Calculated properties

single Mo adatom on a coherently strained Ag bilayer on a substrate of Ru(0001); transition-state theory on RPBE (remark: not checked against measurements; a lower route may have been missed; a lower site may have been missed; the adatom is metastable, as it's lower once it enters or rearranges the surface; the added element's arrangement is assumed; the prefactor is assumed, and may be tenfold off); per-path rate constant for adatom exchange with a surface atom at 25 °C 1.2e+10 s⁻¹; per-path rate constant for adatom exchange with a surface atom at 100 °C 5.2e+10 s⁻¹; per-path rate constant for adatom exchange with a surface atom at 250 °C 3.1e+11 s⁻¹
isolated Cu adatom on 2 ML of pseudomorphic Cu on Ir(111); transition-state theory on PBEsol with r2SCAN+rVV10's prefactor (remark: not checked against measurements; the added element's arrangement is assumed; the prefactor is assumed, and may be tenfold off); per-path rate constant for adatom exchange with a surface atom at 25 °C 140000 s⁻¹; per-path rate constant for adatom exchange with a surface atom at 100 °C 4e+06 s⁻¹; per-path rate constant for adatom exchange with a surface atom at 250 °C 1.8e+08 s⁻¹; per-path rate constant for adatom exchange with a surface atom at 400 °C 1.5e+09 s⁻¹
single ruthenium adatom on W(110) whose surface layer is a quarter Sn; transition-state theory on r2SCAN+rVV10 (remark: not checked against measurements; the added element's arrangement is assumed; the prefactor is assumed, and may be tenfold off); per-path rate constant for adatom exchange with a surface atom at 25 °C 5.6e-17 s⁻¹; per-path rate constant for adatom exchange with a surface atom at 100 °C 2.9e-11 s⁻¹; per-path rate constant for adatom exchange with a surface atom at 250 °C 9e-05 s⁻¹; per-path rate constant for adatom exchange with a surface atom at 400 °C 0.36 s⁻¹
single cobalt adatom on Cu(111) whose surface layer is a quarter In; transition-state theory on PBEsol with r2SCAN+rVV10's prefactor (remark: not checked against measurements; the added element's arrangement is assumed; the prefactor is assumed, and may be tenfold off); per-path rate constant for adatom exchange with a surface atom at 25 °C 0.011 s⁻¹; per-path rate constant for adatom exchange with a surface atom at 100 °C 8.6 s⁻¹; per-path rate constant for adatom exchange with a surface atom at 250 °C 18000 s⁻¹; per-path rate constant for adatom exchange with a surface atom at 400 °C 1.2e+06 s⁻¹
Mo self-adatom on Mo(110) with 25 at.% Au in the outermost layer; transition-state theory on PBEsol with r2SCAN+rVV10's prefactor (remark: not checked against measurements; the adatom is metastable, as it's lower once it enters or rearranges the surface; the added element's arrangement is assumed; the prefactor is assumed, and may be tenfold off); per-path rate constant for adatom exchange with a surface atom at 25 °C 0.00026 s⁻¹; per-path rate constant for adatom exchange with a surface atom at 100 °C 0.43 s⁻¹; per-path rate constant for adatom exchange with a surface atom at 250 °C 2000 s⁻¹; per-path rate constant for adatom exchange with a surface atom at 400 °C 210000 s⁻¹